First-principles data

[ωB97M-V//r²SCAN+rVV10] a-SiO₂ with an OH site density of 4.1 sites/nm², reaction O-H* + Mo(NtBu)2(NMe2)2 → O-Mo(NtBu)2(NMe2)* + HNMe2 (Mo(NtBu)2(NMe2)2 = bis(tert-butylimido)bis(dimethylamido)molybdenum) at a full inhibitor layer of (dimethylamino)trimethylsilane (bound by SiMe3(NMe2) + H* → SiC3H9* + C2H7N; 2.8 per nm²), supercell area of 1.45 nm² (remark: not checked against measurements; one patch of a glass that a learned potential made; the slab has a lower form): ETS relative to the separated reactants = 1.17 eV, activation barrier from the adsorbed state = 2.00 eV, reaction energy before product desorption, relative to the separated reactants = 1.12 eV, E(separated products) − E(separated reactants) = 0.63 eV